DFT results

PbSi2Ge3 (space group Imm2)
functional: PBEsol
remark: without LO-TO splitting
ω_max(Γ): 389 cm^-1

NaAg2Cl3 (space group Immm, No. 71)
functional: PBEsol
remark: without LO-TO splitting
ω_max(Γ): 256 cm^-1

Pt8Sn (space group I4/mmm, No. 139)
functional: r2SCAN
remark: without LO-TO splitting
ω_max(Γ): 175 cm^-1

PbCdSn2Sb4 (space group I-4, No. 82), under biaxial strain of -0.8% in the (001) plane
functional: r2SCAN
remark: without LO-TO splitting
ω_max(Γ): 169 cm^-1

AlInSi2S6 (space group Cm, No. 8)
functional: MACE-MPA-0+D3(BJ) (machine-learned potential)
remark: without LO-TO splitting
ω_max(Γ): 500 cm^-1

ZrOsIrAl (space group F-43m, No. 216)
functional: r2SCAN
remark: without LO-TO splitting
ω_max(Γ): 286 cm^-1

Hf2Se3Te (space group P3m1, No. 156), -1.5% strain applied along the [1-100] axis
functional: r2SCAN+D3(BJ)
remark: without LO-TO splitting
ω_max(Γ): 226 cm^-1

AgSbF6 (silver(I) hexafluoroantimonate) (space group R-3, No. 148), under 3 GPa
functional: PET-MAD-S 1.6 (machine-learned potential)
remark: without LO-TO splitting
ω_max(Γ): 644 cm^-1

ilmenite-type MnNiO3, under biaxial strain of -1% in the (0001) plane
functional: PET-OMat-S (machine-learned potential)
remark: without LO-TO splitting
ω_max(Γ): 632 cm^-1

LaAgO (space group P4/nmm, No. 129)
functional: vdW-DF
remark: without LO-TO splitting
ω_max(Γ): 417 cm^-1

NiAs-type SnCu (space group P6_3/mmc, No. 194)
functional: optB88-vdW
remark: without LO-TO splitting
ω_max(Γ): 199 cm^-1

OsPdP (space group F-43m)
functional: PET-OMat-S (machine-learned potential)
remark: without LO-TO splitting
ω_max(Γ): 314 cm^-1

Sr2AuZn (space group R3m, No. 160)
functional: LDA
remark: without LO-TO splitting
ω_max(Γ): 192 cm^-1

Rh4NiRuAl6 (space group I4/mmm, No. 139)
functional: r2SCAN
remark: without LO-TO splitting
ω_max(Γ): 402 cm^-1

Ti3C2N (space group P-3m1), +2.4% uniaxial strain along [1-100], other dimensions held
functional: GFN1-xTB (tight binding)
remark: without LO-TO splitting
ω_max(Γ): 540 cm^-1

Sr2MgH6 (space group P-3m1, No. 164)
functional: PBEsol
remark: without LO-TO splitting
ω_max(Γ): 1286 cm^-1

Au2SnSb (space group R-3m), -0.75% biaxial strain in the (11-20) plane
functional: PET-OMat-S (machine-learned potential)
remark: without LO-TO splitting
ω_max(Γ): 126 cm^-1

Mg3Y2Hf (space group P4/mmm, No. 123)
functional: HSE06
remark: without LO-TO splitting
ω_max(Γ): 248 cm^-1

ZrVNbN3 (space group P3m1, No. 156)
functional: HSE06
remark: without LO-TO splitting
ω_max(Γ): 563 cm^-1

YPd2Sn (space group Fm-3m)
functional: BEEF-vdW
remark: without LO-TO splitting
ω_max(Γ): 163 cm^-1

Cu2YBiO6 (space group R3, No. 146)
functional: r2SCAN
remark: doubtful; without LO-TO splitting
ω_max(Γ): 578 cm^-1

LaRuCoAs2 (space group I-4m2, No. 119)
functional: MACE-MPA-0 (machine-learned potential)
remark: without LO-TO splitting
ω_max(Γ): 269 cm^-1

In4As3Sb (space group R3m), -1% biaxial strain in the (0001) plane
functional: PBEsol
remark: without LO-TO splitting
ω_max(Γ): 216 cm^-1

BaMgPdCd (space group R3m)
functional: r2SCAN
remark: without LO-TO splitting
ω_max(Γ): 249 cm^-1